First-principles data

At the LDA level, orthorhombic LiNi2P2 (Fmmm) shows a DOS near EF (about ±0.4 eV) of 0.497 states/eV per atom.
At the r2SCAN+SOC level, Sn5C (P-6m2) shows a DOS near EF (about ±0.4 eV) of 0.303 states/eV per atom.
At the SOGGA11 level, Ti4SSe7 (P3m1) shows a DOS near EF (about ±0.4 eV) of 0.375 states/eV per atom.
At the PBEsol level, ZrNbVN3 (P6322) shows a DOS near EF (about ±0.4 eV) of 0.483 states/eV per atom, a spin polarization near the Fermi level of -5.24 %, a G_Hill of 163.9 GPa, a Young's modulus (Voigt–Reuss–Hill average) of 413.7 GPa, a second-order elastic constant C11 of 442.1 GPa and a second-order elastic constant C12 of 200.2 GPa.
According to HSE06, trigonal In4Ga2N3As3 (P3m1) has a DOS near EF (about ±0.4 eV) of 0.076 states/eV per atom.
According to HSE12, orthorhombic W3Zn2CdGa6 (Fmmm) has a DOS near EF (about ±0.4 eV) of 0.067 states/eV per atom.
According to SOGGA, tetragonal MnCo (P4/mmm) has a DOS near EF (about ±0.4 eV) of 1.347 states/eV per atom, a spin polarization near the Fermi level of 20.59 % and a maximum spin magnetic moment on a single atom of 0.833 Bohr magnetons.
At the PBEsol level, monoclinic BAl6Sb3As4 (C2/m) shows a DOS near EF (about ±0.4 eV) of 0.377 states/eV per atom.